DFT results

Within r2SCAN, monoclinic barium rhenium oxide Ba16Re6O37 (C2/m, #12) is found to have a density-of-states mass of the electrons of 1.69 mₑ, an electron mass in the lightest direction of 0.69 mₑ, an electrons' distance to the next band at their edge of 0.36 eV, a density-of-states mass of the holes of 4.04 mₑ, a hole mass in the lightest direction of 0.53 mₑ and a holes' distance to the next band at their edge of 0.20 eV.
CsAu3Te2 (P-3m1) was studied in HSE06, where its calculated band gap equals 2.5 eV.
Within PBEsol, hexagonal zirconium niobium aluminum carbide ZrNbAlC (P-6m2, #187) is found to have a phonon-limited resistivity at 300 K along the best direction of 32.28 μΩ cm, a ratio of the highest to the lowest resistivity by direction of 1.68, a phonon-limited resistivity at 77 K by Ziman's formula of 4.28 μΩ cm, a rise of the phonon-limited resistivity with temperature at 300 K of 0.40 % per K, a Drude lifetime of the electrons at 300 K of 13.2 fs and a plasma energy in PBEsol of 3.16 eV.
tetragonal strontium lanthanum antimonide Sr2La2Sb3 (I-4, #82) was studied in r2SCAN, where its volume equals 34 Å³ per atom.
orthorhombic intermetallic Ca3Au2Zn4Ga5 (Immm, #71) was studied in r2SCAN, where its magnetic moment equals 0.0 μB per atom.
Cs2SBr4 (P4/mmm) (gap: HSE06, wavelength: 589, thickness: 500) was studied in r2SCAN with spin-orbit coupling, by independent particles and with the shift to HSE06's gap, at 589 nm, where its refractive index at 589 nm, if that lies below the direct gap with spin-orbit coupling equals 2.06 and its birefringence at 589 nm, if that lies below the direct gap with spin-orbit coupling equals 0.611.
Within HSE06, rhombohedral Rb2Ge2O3 (R-3m, #166) is found to have a volume of 21 Å³ per atom.
tetragonal calcium ruthenium phosphide CaRu2P2 (I4/mmm, #139) was studied in r2SCAN, from the Fermi surface, where its mean plasma frequency equals 4.21 eV.
rhombohedral NaICl6 (R-3, #148) was studied in r2SCAN+rVV10, where its formation energy equals -0.7 eV per atom.
NaLuSi (F-43m) was studied in r2SCAN, from the elastic constants, where its longitudinal sound speed of a polycrystal equals 4.27 km/s, its shear sound speed of a polycrystal equals 2.49 km/s and its Debye temperature from the elastic constants equals 279 K.
Within DD-r2SCANH with spin-orbit coupling, monoclinic NaSbF4 (P2/c, #13) is found to have a calculated band gap of 7.6 eV.
rhombohedral sodium tantalum tungsten boride NaTaWB6 (R-3m, #166) was studied in r2SCAN, where its formation energy equals -0.4 eV per atom.